First-principles data

SrTaNbIr2 [I-4m2] by r2SCAN → absolute value of the nuclear quadrupole coupling constant of tantalum 2098 MHz, Ta NQR frequency ν_NQR (highest line) 450 MHz, principal component of the electric field gradient at the niobium site 10.7 ×10²¹ V/m², asymmetry parameter of the electric field gradient at Nb 0.00, absolute value of the nuclear quadrupole coupling constant of niobium 82.4 MHz, Nb NQR frequency ν_NQR (highest line) 13.7 MHz
C8H6ClN3O [#2] by r²SCAN+rVV10 → absolute value of the nuclear quadrupole coupling constant of chlorine 67.7 MHz, Cl NQR frequency ν_NQR (highest line) 33.9 MHz
Ca(SH)Cl [#12] by r²SCAN+rVV10 → absolute value of the nuclear quadrupole coupling constant of hydrogen 0.158 MHz, H NQR frequency ν_NQR (highest line) 0.119 MHz, principal component of the electric field gradient at the sulfur site 16.6 ×10²¹ V/m², asymmetry parameter of the electric field gradient at S 0.09, absolute value of the nuclear quadrupole coupling constant of sulfur 27.9 MHz, S NQR frequency ν_NQR (highest line) 14.0 MHz
ScTaAl2 [P4/mmm] by r2SCAN → absolute value of the nuclear quadrupole coupling constant of tantalum 1132 MHz, Ta NQR frequency ν_NQR (highest line) 243 MHz, principal component of the electric field gradient at the aluminum site -2.70 ×10²¹ V/m², asymmetry parameter of the electric field gradient at Al 0.00, absolute value of the nuclear quadrupole coupling constant of aluminum 9.57 MHz, Al NQR frequency ν_NQR (highest line) 2.87 MHz
RbNa2BiF6 [R3] by r2SCAN → absolute value of the nuclear quadrupole coupling constant of bismuth 188 MHz, Bi NQR frequency ν_NQR (highest line) 31.3 MHz
delafossite CuNbN2 by r2SCAN → absolute value of the nuclear quadrupole coupling constant of niobium 32.9 MHz, Nb NQR frequency ν_NQR (highest line) 5.49 MHz, principal component of the electric field gradient at the nitrogen site 1.01 ×10²¹ V/m², asymmetry parameter of the electric field gradient at N 0.00, absolute value of the nuclear quadrupole coupling constant of nitrogen 0.498 MHz, N NQR frequency ν_NQR (highest line) 0.373 MHz
Cs2Pu2HfSe6 [C2/m] by r²SCAN+rVV10 → absolute value of the nuclear quadrupole coupling constant of hafnium 138 MHz, Hf NQR frequency ν_NQR (highest line) 29.3 MHz
melilite-type Gd2Be2GeO7 by r2SCAN → absolute value of the nuclear quadrupole coupling constant of beryllium 0.572 MHz, Be NQR frequency ν_NQR (highest line) 0.306 MHz, principal component of the electric field gradient at the germanium site 0.45 ×10²¹ V/m², asymmetry parameter of the electric field gradient at Ge 0.00, absolute value of the nuclear quadrupole coupling constant of germanium 2.12 MHz, Ge NQR frequency ν_NQR (highest line) 0.353 MHz
CaScIn2 [#123] by r2SCAN → absolute value of the nuclear quadrupole coupling constant of calcium 0.199 MHz, Ca NQR frequency ν_NQR (highest line) 0.043 MHz, principal component of the electric field gradient at the indium site -13.9 ×10²¹ V/m², asymmetry parameter of the electric field gradient at In 0.32, absolute value of the nuclear quadrupole coupling constant of indium 260 MHz, In NQR frequency ν_NQR (highest line) 43.0 MHz
Y4RuAl [C2/c] by r2SCAN → absolute value of the nuclear quadrupole coupling constant of aluminum 8.27 MHz, Al NQR frequency ν_NQR (highest line) 2.43 MHz
Sr2InSi2 [P4/mbm] by r2SCAN → absolute value of the nuclear quadrupole coupling constant of indium 172 MHz, In NQR frequency ν_NQR (highest line) 28.6 MHz, principal component of the electric field gradient at the silicon site -4.57 ×10²¹ V/m², asymmetry parameter of the electric field gradient at Si 0.73
CsLiTl2Br8 [#155] by r²SCAN+rVV10 → absolute value of the nuclear quadrupole coupling constant of lithium 0.046 MHz, Li NQR frequency ν_NQR (highest line) 0.023 MHz, principal component of the electric field gradient at the thallium site 0.80 ×10²¹ V/m², asymmetry parameter of the electric field gradient at Tl 0.00